{"formula": "Rb3K3OTe2", "sg": "No. 42", "xc": "MACE-MPA-0 (machine-learned potential)", "formation enthalpy [eV/atom]": -1.01}